Calculated properties

Formula & Space group & Method & Magnetic moment per atom [μB per atom] \\
\hline
IrP & Pnma & DFT (r2SCAN) & 0.00 \\